Simulation summary

## clean GaAs(001)-β2(2×4), reaction CBr4(g) → CBr3* + Br* (dissociative adsorption; CBr3 goes to the As atom and Br to the Ga atom) at a threefold atom at the trench's edge and the dimer atom that it bears (bare Ga and bare As), 2.55 nm² cell
ωB97M-V//r²SCAN+rVV10 results
remark: not checked against measurements
adsorption energy prior to reaction, negative for binding: -0.49 eV
E(product) − E(separated reactants): -2.67 eV

## aluminum nitride, Moᵢ, in the lowest form on its migration path
DFT (PBEsol) results
remark: the supercell may bias an open shell's anisotropy; not checked against measurements
lowest of the three principal elastic dipole components, charge +2, Fermi level pinned to the VBM (positive = lattice dilation): 11.0 eV
elastic dipole tensor, middle principal component, q = +2, E_F at VBM, positive if the defect expands the lattice: 19.6 eV
maximum principal elastic dipole, charge +2, E_F − E_VBM = 0 (positive for expansion): 25.3 eV

## interstitial O in amorphous In-Zn-O with an In/Zn atomic ratio of 1/2, charge -2, as an oxide ion, with O bonded to Zn at 2.03 Å, In at 2.15 Å, In at 2.18 Å, In at 2.29 Å
r2SCAN meta-GGA results
remark: a learned potential made the glass
highest harmonic wavenumber of the defect with the host atoms frozen: 511 cm^-1
Bader effective charge of that O: -1.31 e

## zinc-blende AlAs [F-43m], Cr on Al's site
r²SCAN with HSE06 band edges results
remark: this method missed its lab check on levels
zero-phonon energy for hole capture at a centre of charge -1: 1.32 eV
reorganization energy for hole capture by the q = -1 defect: 0.16 eV
avg. phonon energy (h⁺ capture at q = -1): 34 meV
Huang–Rhys factor S (lower bound, hole capture, q = -1): 4.8
classical energy barrier for hole capture by multiphonon emission at charge -1: 2.02 eV
luminescence band width at 300 K for capture of a hole by the defect with charge -1: 0.23 eV

## bulk MgCl2 [R-3m], etch reaction MgCl2(s) + CO(g) → MgCl2(CO)(g)
r²SCAN+rVV10 results
energy of the overall reaction per atom removed: 2.22 eV

## MoOCl4 adsorbed on amorphous SiO2 with 4.1 F per nm², coverage 0.69 per nm², reacted: split into MoOCl3 (on O) and Cl (on Si), 1 Mo-Cl bond opened
RPBE-D3//r²SCAN+rVV10 results
remark: not checked against measurements; one small patch, and a learned potential made the glass; the surface is metastable, as it has a lower form; other products may be lower
reactive adsorption energy relative to the gas-phase molecule (negative = exothermic): -0.93 eV

## NH₃* + Br* → NH₂* + HBr* step on the (100) surface of TiN with mixed N/Ti termination
harmonic transition-state theory on RPBE//rev-vdW-DF2 results
remark: freeing the products takes more than this barrier; a lower minimum lies just before the saddle; no saddle was found on the path; a reactant or product has no intact minimum
log10(k_f/s⁻¹) at 200 °C, per site at unit coverages: -5.7
log10(k_f/s⁻¹) at 300 °C, per site at unit coverages: -2.2
log10(k_f/s⁻¹) at 400 °C, per site at unit coverages: 0.2

## AlF* on Rh(211), 1.07 nm² cell
RPBE//rev-vdW-DF2 results
remark: not checked against measurements; lies above a mixture of thinner and denser layers in rev-vdW-DF2
adsorption energy per adsorbate averaged over the adlayer, 3.7 per square nanometre, negative if bound: -3.33 eV
adsorption energy per adsorbate averaged over the adlayer, 6.6 per square nanometre, negative if bound: -3.36 eV
adsorption energy per adsorbate averaged over the adlayer, 7.5 per square nanometre, negative if bound: -3.29 eV
adsorption energy per adsorbate averaged over the adlayer, 9.4 per square nanometre, negative if bound: -3.26 eV
adsorption energy per adsorbate averaged over the adlayer, 12.2 per square nanometre, negative if bound: -3.10 eV
adsorption energy per adsorbate averaged over the adlayer, 13.1 per square nanometre, negative if bound: -3.02 eV

## β-Si₃N₄(0001) with surface densities of 6.0 nm⁻² for NH₂ and 6.0 nm⁻² for NH, band of the bend of NH bonded to Mo and N (mixed with the rock of NH2 bonded to N; the higher in wavenumber of 2 such; one mode per cell) at the reacting site after the step N-MoF5* + N2H4 → N-MoF4(NHNH2)* + HF (earlier: MoF6 binds at N-H and loses F as HF; one surface proton had also moved), 1.5 nm² cell
DFT (PBEsol) results
remark: not checked against measurements; the product may have lower forms; rough, from few k-points
infrared intensity per cell, sum of the two in-plane polarizations: 0.6 km/mol

## zinc blende SiGe, V_{Si}-V_{Ge}, an ordered alloy, charge -1, spin 1/2, about C1 symmetry, nucleus: Ge with 3 Si at 2.41 to 2.49 Å, 3.61 Å from the atom with the most spin
HSE06 hybrid DFT results
remark: the ground state is unsure; sensitive to the k-mesh
Voronoi atomic spin population ρ: 0.150 electrons
integrated s spin density inside the atomic PAW sphere: 0.034 electrons
integrated p spin density inside the atomic PAW sphere: 0.060 electrons
integrated d spin density inside the atomic PAW sphere: 0.001 electrons

## amorphous InGaZnO₄ with a low mass density of 5.24 g cm⁻³, O atom (bonded to 2 In and 2 Zn; to 2 In and 1 Zn without the defect; 3.40 Å from the defect) at interstitial H (charge +1; as a hydroxyl; nearest metals In at 2.8 Å, Zn at 2.9 Å, In at 3.0 Å, Zn at 3.0 Å and In at 3.1 Å)
r2SCAN meta-GGA results
remark: not checked against measurements; a learned potential made the glass; includes a lasting rearrangement of the glass; without the cell's charged background, about 0.2 eV higher per unit of positive charge; with the core hole its sign may differ
O 1s binding energy shift without final-state effects, relative to the O average in the defect-free film: -0.11 eV
initial-state O 1s core-level shift (CLS) from the same atom's binding energy in the pristine structure: 0.33 eV

## perovskite phase of SrHfO₃, (001) film at -1% biaxial strain, space group P21/m, pseudocubic axes a ≤ b
DFT (PBEsol) results
remark: the same calculation in r2SCAN+rVV10 missed its lab check; r2SCAN+rVV10 missed a lab check of how strain shifts anatase's soft mode
soft-mode frequency along the a axis: 136 cm^-1
soft-mode frequency (E ∥ b): 129 cm^-1
soft-mode frequency along the c axis: 170 cm^-1
relative weight of the soft mode in the phonon part of the permittivity (E ∥ a): 0.15
proportion of the ionic dielectric response along b arising from the soft phonon: 0.22
soft-mode fraction of the ionic dielectric tensor component ε_ion,cc: 0.13

## bare Cu(111) substrate, ordered monolayer of the amine C4H11N (R-NH2 → RNH2*, R = butyl), 4.55 molecules per nm², 1 per cell
rev-vdW-DF2 results
remark: this kind of calculation missed its lab check
height of the monolayer's topmost atom above that of the uncoated surface, excluding hydrogen atoms: 6.7 Å

## clean RuAl(110) surface, I atom (in I3Ti; bonded to Ti, and to Al and 2 Ru of the surface) of reacted TiI4 (split into I3Ti (on Al and Ru) and I (on Al and Ru)), coverage 1.00 per nm²
RPBE ΔSCF on r²SCAN+rVV10 geometries results
remark: its lab check passed, but had no case like this; other products may be lower
I 3d5/2 core-level binding energy (CLBE, Fermi-level reference, aligned to one measured peak): 619.90 eV

## hydrogen-terminated silicon (110) with one Si-H bond per top-layer atom, etch step (*Si)(*SiH)SiF2 + HCl(g) → (*SiH)SiClF2 + *SiH (HCl breaking the Si-Si back bond; once the site has reacted with 1 HF), 1.25 nm² cell
r²SCAN+rVV10 results
remark: this method missed its lab check on barriers
activation energy E_a with respect to the adsorbed reactant state: 1.86 eV
ΔE‡ measured from the separated reactants: 1.62 eV
ΔE‡_rev: 3.10 eV

## surface decomposition of MoBr₃* to MoBr₂* + Br* on the Si termination of tetragonal-phase MoSi₂(112)
harmonic transition-state theory on r²SCAN+rVV10//rev-vdW-DF2 results
remark: the same calculation in rev-vdW-DF2 missed its lab check on barriers
decadic logarithm of the forward rate coefficient in s⁻¹ at 200 °C: 11.5
decadic logarithm of the forward rate coefficient in s⁻¹ at 300 °C: 11.6
decadic logarithm of the forward rate coefficient in s⁻¹ at 400 °C: 11.7
log10 of the reverse rate constant in s⁻¹ at 300 °C, per site at unit coverages: 7.2